DFT results

According to LC-ωPBE-D3(BJ)/SMD//B3LYP-D4, neutral Si–N bond hydrolysis in Si(OH)₃–N(CH₃)SiH₃ (SiCN cluster model) in water (associative reaction in pure water with 3 more waters included explicitly) (remark: this method missed its lab check; in ωB97M-V/SMD it lies below a neighboring minimum, so is no barrier from that side) has a ΔG of TS1 for Si-O bond formation at 25 °C with respect to the separate reactants of 74.7 kJ mol⁻¹.

According to ωB97M-V/SMD//B3LYP-D4, the aqueous cleavage of the Si-O bond of Si(OSiH3)F2-OSiH3 (a cluster model of SiO2) by acid hydrolysis with H3O⁺ (no further explicit waters, etchant at 1 mol/L, associative path) (remark: this method missed its lab check; with so few waters the separated reactants lie too high, so the etchant seems too reactive) has a free energy of TS1 (Si–O formation with H transfer) relative to the isolated reactants at 25 °C of 102.4 kJ mol⁻¹, a G(adduct intermediate) − G(separated reactants) at 25 °C of 68.7 kJ mol⁻¹, a Gibbs free energy ΔG at 25 °C of the second transition state, in which the Si–O bond breaks and H is transferred, referenced to infinitely separated reactants of 97.9 kJ mol⁻¹ and a Gibbs free energy change from the separated reactants to the product complex at 25 °C of 50.6 kJ mol⁻¹.

At the r2SCAN-D4/SMD//B3LYP-D4 level, NH₂O⁻-mediated Ge–Si bond scission in the SiGe model cluster GeH₃-SiH₃ in water (with 3 extra water molecules treated explicitly, 1 mol L⁻¹ etchant, direct pathway involving no adduct) (remark: this method missed its lab check; no saddle was found, so a constrained structure stands in for it) shows a G(TS1) − G(separated reactants) for Ge-O formation and Ge-Si cleavage at 25 °C of 112.2 kJ mol⁻¹.

At the r2SCAN-D4/SMD//B3LYP-D4 level, the aqueous cleavage of the Ge-Ge bond of GeH-Ge at a corner of a ten-atom cage cut from germanium and capped with H, as on a (111) face (a cluster model of germanium) by F⁻ (with 3 extra water molecules treated explicitly, 1 mol L⁻¹ etchant, direct pathway involving no adduct) (remark: this method missed its lab check; no saddle was found, so a constrained structure stands in for it) shows a free energy of activation for step 1 (Ge-Ge bond rupture with Ge-F bond formation) relative to the separate reactants at 25 °C of 146.5 kJ mol⁻¹.

According to r2SCAN-D4/SMD//B3LYP-D4, the aqueous cleavage of the Si-O bond of Si(CH₃)₂-O in the ring Si(CH₃)₂O(SiH₂O) (a cluster model of a low-k organosilicate) by HF (plus 3 explicit H2O, etchant conc. 1 M, proceeding associatively) (remark: this method missed its lab check; a structure keeps a stray imaginary mode) has a free energy of TS1 (Si–F formation with H transfer) relative to the isolated reactants at 25 °C of 32.6 kJ mol⁻¹, a G(adduct intermediate) − G(separated reactants) at 25 °C of 21.2 kJ mol⁻¹ and a ΔG of TS2 vs. separated reactants (Si–O cleavage, 25 °C) of 28.2 kJ mol⁻¹.

According to LC-ωPBE-D3(BJ)/SMD//B3LYP-D4, germanium–hydrogen bond scission in GeH₃-H on reaction with NH₂O⁻ under aqueous conditions (with 3 extra water molecules treated explicitly, 1 mol L⁻¹ etchant, direct pathway involving no adduct) (remark: this method missed its lab check; no saddle was found, so a constrained structure stands in for it) has a G(TS1) − G(separated reactants) for Ge-O formation and Ge-H cleavage at 25 °C of 123.4 kJ mol⁻¹.

According to ωB97M-V/C-PCM//B3LYP-D4, Ge-Si bond oxidation in an aqueous medium with HO₂⁻ as the oxidant (SiGe represented by a Ge(SiH₃)F₂-SiH₃ cluster) (3 extra explicit H2O, [etchant] = 1 M, multistep oxidation pathway) (remark: this method missed its lab check; no saddle was found, so a constrained structure stands in for it) has a ΔG of TS1 for Ge-O bond formation at 25 °C with respect to the separate reactants of 7.2 kJ mol⁻¹ and a Gibbs energy ΔG of the Ge–Si bond-breaking transition state TS3 at 25 °C referenced to infinitely separated reactants of -13.1 kJ mol⁻¹.

According to ωB97M-V/C-PCM//B3LYP-D4, aqueous Si-F bond hydrolysis in the halogen-etched Si model cluster Si(SiH₃)₃-F (associative reaction in pure water with 4 more waters included explicitly) (remark: this method missed its lab check; no saddle was found, so a constrained structure stands in for it) has a ΔG of TS1 for Si-O bond formation at 25 °C with respect to the separate reactants of 53.4 kJ mol⁻¹.

At the ωB97M-V/SMD//B3LYP-D4 level, the aqueous cleavage of the Zr-O bond of Zr(OH)3-OZr(OH)3 (a cluster model of ZrO2) by H3PO4 (no further explicit waters, etchant at 1 mol/L, a path on which the metal first binds the new group) (remark: this method missed its lab check; in ωB97M-V/SMD it lies below a neighboring minimum, so is no barrier from that side; includes the metal's uptake of water; the metal may hold too few waters; forms with a further bridge, which can be much lower, were left out) shows a ΔG of TS1 for Zr-O bond formation at 25 °C with respect to the separate reactants of -22.6 kJ mol⁻¹ and a Gibbs energy ΔG of transition state 2 (transfer of hydrogen) relative to the infinitely separated reactants at 25 °C of -29.3 kJ mol⁻¹.

At the LC-ωPBE-D3(BJ)/SMD//B3LYP-D4 level, the aqueous cleavage of the Si-O bond of Si(OH)3-OH by acid hydrolysis with H3O⁺ (6 further explicit waters, etchant at 1 mol/L, associative path) (remark: this method missed its lab check; in ωB97M-V/SMD it lies below a neighboring minimum, so is no barrier from that side; probably too high, as the hydronium must stay beside the bond) shows a free energy of TS1 (Si–O formation with H transfer) relative to the isolated reactants at 25 °C of 62.6 kJ mol⁻¹ and a Gibbs energy ΔG of transition state 2 (transfer of hydrogen) relative to the infinitely separated reactants at 25 °C of 59.4 kJ mol⁻¹.

According to LC-ωPBE-D3(BJ)/SMD//B3LYP-D4, the wet-etch cleavage of the Si–O linkage of the Si cluster SiH₂(SiH₃)–OH by water in aqueous medium (associative reaction in pure water with 3 more waters included explicitly) (remark: this method missed its lab check; in ωB97M-V/SMD it lies below a neighboring minimum, so is no barrier from that side) has a free energy of TS1 with respect to the isolated reactants at 25 °C (Si–O formation with 2 H transfers) of 90.4 kJ mol⁻¹ and a free energy at 25 °C of the transition state TS2 for Si–O cleavage with 2-fold H transfer relative to the reactants at infinite separation of 88.5 kJ mol⁻¹.

At the ωB97M-V/C-PCM//B3LYP-D4 level, hydrolysis of the Ge–O bond of Ge(OH)₃-OSiH₃ (a cluster model of SiGe oxide) in aqueous solution (associative reaction in pure water with 6 more waters included explicitly) (remark: this method missed its lab check; in ωB97M-V/SMD it lies below a neighboring minimum, so is no barrier from that side) shows a ΔG of TS1 for Ge-O bond formation at 25 °C with respect to the separate reactants of 21.3 kJ mol⁻¹ and a Gibbs energy ΔG of transition state 2 (transfer of hydrogen) relative to the infinitely separated reactants at 25 °C of 31.8 kJ mol⁻¹.